GaAl4AsSb4 in R3m; DFT-HSE06; volume: 28.1 Å³ per atom
AlBAs₂ in R3m; DFT-PBEsol; volume: 18.2 Å³ per atom
intermetallic Ba₃SrZnCd in Amm2; DFT-r2SCAN; volume: 43.9 Å³ per atom
Zn₄OTe₃ in P4̄3m; DFT-HSE06; volume: 23.7 Å³ per atom